Calculated properties

Within HSE03, the (010) face of PtNi₂Cu₃ intermetallic (space group Cm, monoclinic) (7.8 Å thick film) is found to have a calculated band gap of 0.0 eV.
Sr2AlBiO6 (space group I4/m) was studied in HSE06, where its energy of formation equals -2.3 eV per atom.
Indium substituting for germanium (6-fold site) in Ta₁₀Ge₇ (tantalum germanide) (space group P-31m, trigonal) (site fraction 1/14) was studied in HSE06, where its density of states within about 0.4 eV of the Fermi level equals 0.390 states/eV per atom.
The (100) surface of MnNi5 (space group Cmmm) (5.2 Å film) was studied in vdW-DF-cx, where its density of states within about 0.2 eV of the Fermi level equals 1.723 states/eV per atom, its spin polarisation near the Fermi level equals -44.82 % and its largest spin moment on one atom equals 3.829 μB.